Computed values

We ran r²SCAN on Al2CTe (Pna21) and found that its K0 is 95 GPa.

When Y6Al2N (Fm-3m) is calculated with r²SCAN, the K0 is 64 GPa.

When ilmenite-type CuVO3 (R-3) is calculated with r²SCAN+U, the K0 is 147 GPa.

When AgPtAuO4 (#10) is calculated with r²SCAN, the K0 is 47 GPa.

When Nb5V4O12 (#31) is calculated with r²SCAN+U, the K0 is 173 GPa.

We ran r²SCAN on CrAlGe (#43) and found that its K0 is 86 GPa.

When CdI (#166) is calculated with r²SCAN+rVV10, the K0 is 16 GPa.

We ran r²SCAN+U+rVV10 on Ba2SrNi3O9 (#167) and found that its K0 is 122 GPa.

When LuCu6Ta7O22 (#5) is calculated with r²SCAN+U, the K0 is 191 GPa.

Experiment gives VB2 (P6/mmm) a bulk modulus of 322 GPa. We ran r²SCAN on AlB2-type VB2 (P6/mmm) and found that its K0 is 297 GPa.

When TiSnCl6 (#146) is calculated with r²SCAN+rVV10, the K0 is 20 GPa.

We ran r²SCAN+U on A-site-ordered perovskite SrCu3Sn4O12 and found that its K0 is 199 GPa.